Computed values

An O atom (bonded to 3 In and 1 Ga; to 2 In and 1 Ga without the defect; 3.07 Å from the defect) at an O vacancy holding one H (charge +1; as H on metal; the missing O was bonded to 1 In and 2 Ga; nearest metals Ga at 1.8 Å, Ga at 2.2 Å, In at 2.5 Å, Ga at 2.8 Å and In at 3.6 Å) in amorphous In-Ga-O with In:Ga = 1:1 was studied in DFT-r2SCAN (remark: such values missed their lab check; a learned potential made the glass), where its ¹⁷O quadrupole coupling constant (C_Q) equals 3.33 MHz and its EFG tensor asymmetry equals 0.27.
An O atom (bonded to 2 In and 1 Ga; 2.96 Å from the defect) at an O vacancy (charge 0; the missing O was bonded to 3 In and 1 Ga; nearest metals Ga at 1.4 Å, In at 1.8 Å, In at 2.3 Å, In at 2.9 Å and Ga at 3.7 Å) in a-In–Ga–Zn–O with cation ratio In:Ga:Zn = 3:2:1 was studied in LAK on r2SCAN geometries (remark: such values missed their lab check; a learned potential made the glass; the structure isn't a minimum in HSE06), where its ¹⁷O quadrupole coupling constant (C_Q) equals 5.20 MHz.
An O atom (bonded to 1 In and 3 Ga; to 1 In and 2 Ga without the defect; 3.41 Å from the defect) at an O vacancy (charge 0; the missing O was bonded to 1 In, 1 Ga and 2 Zn; nearest metals In at 1.7 Å, Ga at 1.7 Å, Zn at 2.4 Å, Zn at 2.8 Å and In at 3.6 Å) in a-InGaZnO<sub>4</sub> was studied in DFT-r2SCAN (remark: such values missed their lab check; a learned potential made the glass), where its ¹⁷O quadrupole coupling constant (C_Q) equals 2.04 MHz and its EFG tensor asymmetry equals 0.73.
An O atom (bonded to 2 In and 1 Zn; 2.62 Å from the defect) at interstitial H (charge -1; as a hydroxyl; nearest metals Zn at 2.5 Å, In at 2.6 Å, In at 2.8 Å, In at 2.9 Å and In at 2.9 Å) in amorphous In-Zn-O with In:Zn = 5:1 was studied in LAK on r2SCAN geometries (remark: such values missed their lab check; a learned potential made the glass; it may ionize in a larger cell; metals trap two of the electrons, and in HSE06 such forms are almost never as stable as charge +1; includes a lasting rearrangement of the glass; the sign means little, as η is near 1), where its ¹⁷O quadrupole coupling constant (C_Q) equals 2.24 MHz.